First-principles data

formula, symmetry, system, theory, result
ordered Ga1.5Al1.5P2N, "P3m1, No. 156", (11-20) plane strained biaxially by -1.2%, PET-OMat-S+D3(BJ) (machine-learned potential), V/N 16.5 Å3/atom
SnAl2MgO6, "P-3m1, No. 164", -, HSE06+D3, strong-absorption edge at α = 10 × 10⁴ cm⁻¹ 6.315 eV; reflectivity at 589 nm 6.854 %; n(589 nm) 1.709; extinction coefficient at 589 nm 0.008; n(193 nm) 1.927; extinction coefficient at 193 nm 0.174